Computed values

Calculations on the reaction benzaldehyde → C7H6O(CH3)* (in which the surface's Si-C bond parts, with what it took from the surface in brackets) on methyl-terminated amorphous SiO$_2$ with residual OH (2.8 Si-CH$_3$ and 1.4 OH per nm²), a model of SiOCH (1.45 nm² periodic slab model) with optB88-vdW//r2SCAN+rVV10 (remark: r2SCAN+rVV10 missed its lab check on barriers; one patch of a glass that a learned potential made; the slab may have a lower form) yield a transition-state energy (relative to the separated reactants) of 2.02 eV.
Calculations on the reaction [C2H3O2]* + Ru(dmbd)(CO)3 → [C2H3O2]Ru(dmbd)(CO)2* + CO (Ru(dmbd)(CO)3 = tricarbonyl(2,3-dimethylbutadiene)ruthenium) at a full inhibitor layer of acetic acid (bound by AcOH → C2H3O2* + ½ H2; 7.6 per nm²), less one molecule per cell, on bare Ru(0001) (1.57 nm² cell) with r2SCAN+rVV10 (remark: not checked against measurements; from a constrained structure, not a true saddle; the true top may be higher) yield a transition-state energy (relative to the separated reactants) of 2.08 eV and an activation barrier (from the adsorbed state) of 2.62 eV.